First-principles data

Formula & System & Method & Remark & Lowest segregation energy E_seg,min with respect to the most stable solute site in bulk W (negative if bound) [eV] \\
\hline
Ru at the Σ5 (310)[001] symmetric tilt grain boundary in bcc W & 1.26 solute atoms per nm² & RPBE & the same calculation in r2SCAN missed its lab check & -0.96 \\